Computed values

CoCuO4 (space group I41md), at 4 GPa
functional: GGA-PBEsol
magnetic moment: 0.3 μB/atom

TaCo8 (space group I4/mmm), spins ferromagnetic
functional: HSE
magnetic moment: 1.4 μB/atom

HfMn2AsP (space group P4/nmm)
functional: PBEsol+SOC
magnetic moment: 0.5 μB/atom

Ti3Co2Cu2 (space group I4/mmm), at a pressure of 3 GPa
functional: rSCAN
magnetic moment: 0.2 μB/atom

Ni3In (space group P63/mmc), at 12 GPa
functional: HSE12s
magnetic moment: 0.5 μB/atom

CrRh2Pb (space group I4/mmm), with the lattice vectors of CrRh2Sn
functional: GGA-PBEsol
magnetic moment: 0.0 μB/atom

Pd5CoCu4Bi2 (space group Cm)
functional: DFT-LDA
magnetic moment: 0.2 μB/atom

Sr2Co2In (space group Immm), alternating spin-up and spin-down (001) planes
functional: r2SCAN+rVV10
magnetic moment: 0.0 μB/atom

HfVPt2Se8 (space group P2/m), FM state
functional: r2SCAN+D3(BJ)
magnetic moment: 0.1 μB/atom

CoNi12Cu3 (space group P4/mmm)
functional: PBEsol+SOC
magnetic moment: 0.5 μB/atom

VS2 (space group Fd-3m)
functional: GGA-PBEsol
magnetic moment: 0.1 μB/atom

SrCu3Sn4O12 (space group Im-3)
functional: HSE
magnetic moment: 0.1 μB/atom